Computed values

Crystal	System	Method	Remark	Result
the reaction HCl* → Cl* + H* on Mo(110) precovered with 5.3 Cl per nm²	1.12 nm² cell	harmonic transition-state theory on rev-vdW-DF2	this method missed its lab check on clean surfaces' barriers; an adsorbed state may be short-lived; the saddle is mainly another motion than the bond's breaking	log10(k1/s⁻¹), forward step, T = 200 °C 11.6; log10(k1/s⁻¹), forward step, T = 300 °C 12.0; log10(k1/s⁻¹), forward step, T = 400 °C 12.3
surface step CH₃N(CH₂)NH₂* + O* → CH₃N(CH)NH₂* + OH* on the (0001) face of ruthenium	-	harmonic transition-state theory on RPBE//rev-vdW-DF2	-	log10 of the forward reaction rate per site in s⁻¹ at unit coverages and 200 °C -2.4; log10 of the forward reaction rate per site in s⁻¹ at unit coverages and 300 °C 0.3; log10 of the forward reaction rate per site in s⁻¹ at unit coverages and 400 °C 2.3; common logarithm of the rate constant of the back reaction in s⁻¹ per site, at 300 °C and unit coverages 4.5